DFT results

Formula; Space group; Method; Calculated derivative of the energy gap with respect to ln V [eV]; Pressure derivative of the band gap [meV per GPa]; Calculated hydrostatic deformation potential of the lowest direct gap (dE_g^dir/dlnV) [eV]
β-SrBr₂; -; r2SCAN+rVV10; -3.00; 91.3; 1.13
LiTlCl₄; I4̄; r2SCAN+rVV10; 2.07; -164.0; 2.07
antifluorite K₂Te; -; r2SCAN+rVV10; -2.34; 154.5; -2.74
NaPb2SbTe4; C2/m; r2SCAN+rVV10; 1.40; -39.7; 1.27